First-principles data

SevenNet-0 (machine-learned potential) run on tetragonal Mn6InSnC2 (manganese indium tin carbide) (P4/mmm) finished: formation enthalpy = -0.05 eV/atom
PBE+D3(BJ) run on orthorhombic GaSbSe3 (Pnma) finished: formation enthalpy = -0.36 eV/atom
MACE-MPA-0 (machine-learned potential) run on monoclinic La3LiAu2O6 (lanthanum lithium gold oxide) (C2/m) finished: formation enthalpy = -2.54 eV/atom
r2SCAN meta-GGA run on HfO2 (Pca21) (remark: doubtful: it includes the strain energy of another functional's geometry) finished: formation enthalpy = -3.90 eV/atom; vs observed: HfO2 (phase not stated): formation enthalpy -1113.7 kJ/mol
MACE-MPA-0 (machine-learned potential) run on monoclinic triiron tetraselenide (Fe3Se4) (C2/m) finished: formation enthalpy = -0.22 eV/atom; vs observed: formation enthalpy -212.2 kJ/mol, or -0.3142 eV/atom
rVV10 run on SnGe7Te8 (Cm) finished: formation enthalpy = -0.13 eV/atom
DFT-LDA run on TaWS3Se (P3m1) (remark: doubtful: it includes the strain energy of another functional's geometry) finished: formation enthalpy = -1.00 eV/atom
RPBE run on tetragonal Y2Se2Te (I-4m2) finished: formation enthalpy = -1.52 eV/atom